DFT results

Sr₂TiRuO₆ (I4/m), -1.5% uniaxial strain along [001] by DFT-PBE → net magnetic moment 0.20 μB/atom
MnCoPtNi (Pmmm), -2.25% biaxial strain in the (100) plane by WC → net magnetic moment 1.07 μB/atom
Fe₇Ru (Im3̄m) by DFT (LDA) → net magnetic moment 2.00 μB/atom
B2 NiAl, on the lattice of IrAl by DFT-PBE → net magnetic moment 0.00 μB/atom